At the r2SCAN-D4//ωB97X-D3(BJ) level, the gas-phase dissociation GeMe3(NSi2H6) → GeMe2(NSi2H6) + CH3 (remark: not checked against measurements) shows a D_0 of 3.13 eV. At the r2SCAN+rVV10 level, a C atom (in C5HF6O2; bonded to H and 2 C, and to Ga of the surface) of reacted hexafluoroacetylacetone (enol) (split into C5HF6O2 (on Ga and O) and H (on O)) on bare (010) β-Ga2O3 (coverage 0.73 × 10¹⁴ cm⁻²) (remark: the surface is metastable, as it has a lower form; other products may be lower) shows a carbon–hydrogen bond length of 1.09 Å, a smallest bond length d(C–C) of 1.43 Å, an upper end of the C–C bond-length range of 1.56 Å, a d(C–Ga_surf) of 2.01 Å and a vertical distance above the highest heavy atom of the adsorbate-free surface of 1.7 Å.